Calculated properties

Q: What does HSE06+BSE give for lithium metaaluminate (space group I-42d) (I-42d-ordered)?
A: The n(589 nm) with excitonic effects is 1.727.
In experiments on LiAlO2 (orthorhombic, Pna21), the refractive index is 1.615 (at 589 nm, greatest principal value).

Q: What does r2SCAN+D3(BJ) give for C6H8N2O2 (space group P21/c)?
A: The orientationally averaged effective hole mass (harmonic average) is 2.811 m_e.

Task: estimate the r²SCAN result for calcium orthostannate (space group Pbam) (biaxial ε∥ = +2%, (100) plane).
Answer: E_strain 8.102 meV per atom and average of the two in-plane principal stresses (tension taken as positive) 5.117 GPa

Task: estimate the r2SCAN+D3(BJ) result for C16H22Br6F2N2Si (space group P-1).
Answer: formation energy -0.37 eV per atom